First-principles data

| crystal | symmetry | case | theory | remark | formation energy [eV] |
|---|---|---|---|---|---|
| CaMg4O5 | R-3m | neutral Ca vacancy, 40-atom cell, from the pure elements | DFT (r2SCAN) | doubtful: it includes the strain energy of another functional's geometry | 8.03 |
| tetragonal ordered LiCl₀.₅Br₀.₅ | No. 123 | neutral H interstitial defect, supercell size: 32 atoms, reference: pure elements | DFT (PBE) | - | 2.58 |
| trigonal Ga₆P₅As | No. 156 | neutral P vacancy (site 2 of 5), supercell size: 36 atoms, reference: pure elements | DFT (r2SCAN) | - | 3.95 |
| trigonal SiAl₂ | No. 164 | neutral Al-on-Si antisite, 27-atom supercell, Al-rich conditions | LAK | - | -0.08 |
| orthorhombic CdP₂ | No. 33 | neutral Cd vacancy, 24-atom supercell, Cd-rich conditions | DFT (PBE) | doubtful | 2.55 |
| monoclinic ordered In₀.₄Ga₀.₆As | No. 8 | neutral As vacancy (site 2 of 5), supercell size: 40 atoms, reference: pure elements | DFT (PBEsol) | - | 2.00 |
| cubic In₃NbN₄ | No. 221 | neutral N vacancy (next to 6 In), supercell size: 32 atoms, reference: pure elements | DFT (PBEsol) | - | -0.34 |
| Al7As4Sb3 | R3m | neutral As-on-Sb antisite (site 3 of 3), 42-atom cell, from the pure elements | PBE+D3(BJ) | doubtful: it includes the strain energy of another functional's geometry | -0.85 |
| rhombohedral GeSb₂Se₄ | No. 160 | neutral O interstitial defect, supercell size: 28 atoms, reference: pure elements | SevenNet-l3i5 (machine-learned potential) | doubtful: it includes the strain energy of another functional's geometry | -0.47 |
| trigonal SiC | No. 156 | neutral interstitial Si, 40-atom supercell, Si-rich conditions | PET-OMat-S (machine-learned potential) | - | 8.21 |
| C15 YIr2 | Fd-3m | neutral Y vacancy, 24-atom cell, Ir-rich | DFT-LDA | doubtful: it includes the strain energy of another functional's geometry | 2.38 |
| orthorhombic Hf₄CN₃ | No. 65 | neutral Hf vacancy (next to 1 C and 5 N), supercell size: 32 atoms, reference: pure elements | rev-vdW-DF2 | doubtful: it includes the strain energy of another functional's geometry | 3.34 |
| trigonal Zr₂HfS₆ | No. 164 | neutral O interstitial defect, supercell size: 36 atoms, reference: pure elements | rev-vdW-DF2 | - | -1.37 |
| SnSb2S2Te2 | R3m | neutral Sn vacancy, 28-atom cell, from the pure elements | PET-MAD-S 1.6 (machine-learned potential) | doubtful: it includes the strain energy of another functional's geometry | 1.42 |
| WVS4 | - | neutral S vacancy (next to 2 V and 1 W) in a sheet, 36-atom cell, from the pure elements | SevenNet-0 (machine-learned potential) | - | 2.26 |
| Ta3NbO10 | Pm | neutral O vacancy (site 8 of 10), 28-atom cell, from the pure elements | DFT (PBEsol) | - | 6.17 |
| monoclinic ordered Ge₁.₅Si₁.₅N₄ | No. 5 | neutral O interstitial defect, supercell size: 28 atoms, reference: pure elements | DFT-LDA | - | 0.96 |
| LiBeP | P4/nmm | neutral Be interstitial, 48-atom cell, from the pure elements | DFT (PBE) | - | 3.76 |
| alpha′-InAg₃ | - | neutral In-on-Ag antisite, 32-atom supercell, Ag-rich conditions | PBE+D3(BJ) | doubtful: it includes the strain energy of another functional's geometry | 0.17 |
| FeCo2Si | Fm-3m | neutral Si vacancy, 32-atom cell, from the pure elements | DFT (PBEsol) | - | 2.60 |
| tetragonal ordered KTa₀.₅Nb₀.₅O₃ | No. 123 | neutral K vacancy, supercell size: 30 atoms, reference: pure elements | DFT (r2SCAN) | doubtful: it includes the strain energy of another functional's geometry | 5.00 |
| CuCrS2 | R3m | neutral S-on-Cu antisite, under +3% of biaxial strain in the (0001) plane, 28-atom cell, from the pure elements | PET-OMat-S (machine-learned potential) | - | 1.69 |
| rhombohedral AlBiO₃ | No. 161 | neutral Bi vacancy, supercell size: 40 atoms, reference: pure elements | RPBE | doubtful: it includes the strain energy of another functional's geometry | 4.67 |
| orthorhombic WTaN₂ | No. 25 | neutral H interstitial defect, supercell size: 24 atoms, reference: pure elements | MACE-MPA-0 (machine-learned potential) | - | 0.73 |